First-principles data

When BiNbO4 (bismuth niobate) (space group No. 15) is calculated with r2SCAN, the density is 6.53 g/cm³. When BiNbO4 (phase not stated) is measured, the density is 7.297 g/cm³ (from XRD lattice parameters).